self-trapped holes (a peroxide at charge +2) in amorphous InGaZnO4 (cooled at 3 K/ps), on atoms within a few Å of an O site at the top of the valence band, originally bonded to Ga at 1.82 Å, Zn at 1.98 Å, Zn at 2.02 Å, Zn at 2.11 Å | HISS (remark: a learned potential made the glass; not checked against measurements, and a related check on crystals missed; a single hole may be bound too weakly; one site in one model) | effective correlation energy U -0.90 eV